GeSb2O5 [Cmc21] | HSE06 | computed band gap 3.64 eV